crystal, case, functional, remark, "log10 of the equilibrium fractional coverage by the intact molecule, ignoring reactions (250 °C)"
amorphous SiO2 with 4.1 OH per nm², "bis(ethylcyclopentadienyl)ruthenium adsorbed on a full inhibitor layer of trimethoxy(propyl)silane (bound by Si(nPr)(OMe)3 + H* → SiC5H13O2* + CH4O; 2.8 per nm²), less one molecule per cell,, 1.45 nm² cell, gas at 10 Pa", transition-state theory on optB88-vdW//r2SCAN+rVV10, not checked against measurements; one patch of a glass that a learned potential made; the slab has a lower form; with estimated vibrations, -4.6